Crystal; Symmetry; Theory; net magnetic moment μ [μB/atom]
triclinic Ni2Cu2Fe2Pd; P-1, #2; DFT-r2SCAN; 1.1